We ran r2SCAN meta-GGA on the trinickel aluminide(100) surface [Pmmn] (4.0-Å-thick slab) and found that its average DOS within approximately ±0.2 eV of the Fermi level is 1.498 states/eV per atom.
We ran DFT (PBEsol) on PtSTe [P21/m] and found that its average DOS within approximately ±0.2 eV of the Fermi level is 0.324 states/eV per atom.
When the (100) surface of barium rhodium boride (BaRhB) [P4/nmm] (9.7-Å-thick slab) is calculated with DFT (PBEsol) (remark: doubtful), the average DOS within approximately ±0.2 eV of the Fermi level is 0.754 states/eV per atom.
When intermetallic Sc2PdAg [P4/mmm] is calculated with r2SCAN+D3(BJ)-ATM, the average DOS within approximately ±0.2 eV of the Fermi level is 0.747 states/eV per atom and the mean Fermi speed is 5.105 10⁵ m/s.
We ran HSE06 hybrid DFT on a (10-10)-oriented film of Ge2Pd3SiTi3 (~11 Å thick, indexed on the ordered crystal's axes, outermost Ge replaced by Pt) and found that its average DOS within approximately ±0.2 eV of the Fermi level is 0.383 states/eV per atom, its spin polarisation near the Fermi level is 34.06 % and its largest on-site spin moment is 1.006 Bohr magnetons.
We ran r2SCAN meta-GGA on the (100) surface of zirconium titanium silicide (ZrTiSi) [P4/nmm] (9.4-Å-thick slab) and found that its average DOS within approximately ±0.2 eV of the Fermi level is 1.086 states/eV per atom.
We ran HSE06 hybrid DFT on the (101) surface of Rh4Pt5Zn [P4/mmm] (8.1 Å film) and found that its average DOS within approximately ±0.2 eV of the Fermi level is 0.826 states/eV per atom.
When ClCuI [P-1] is calculated with r2SCAN meta-GGA, the average DOS within approximately ±0.2 eV of the Fermi level is 0.539 states/eV per atom.